| formula | method | remark | result |
|---|---|---|---|
| Rb3AuO(110)/hexagonal GaN(11-20) junction | r2SCAN+rVV10 | - | ideal work of separation (W_sep) 0.355 J m-2; shortest film–substrate distance 3.05 Å; interfacial dipole energy -2.06 eV |
| R-3m SrZrN2(10-14) on Fm-3m SrF2(110) | r2SCAN+rVV10 | - | ideal work of separation (W_sep) 0.623 J m-2; shortest film–substrate distance 2.48 Å; interfacial dipole energy 0.487 eV |
| BaAu2O4(100)/AgCu2PS4(110) junction | r2SCAN+rVV10 | - | ideal work of separation (W_sep) 1.18 J m-2; shortest film–substrate distance 1.94 Å; interfacial dipole energy 0.480 eV |
| P-3m1 PtTe2(0001) on Fm-3m GeTe(111) | r2SCAN+rVV10 | this method failed a lab check: work of separation | ideal work of separation (W_sep) 0.578 J m-2 |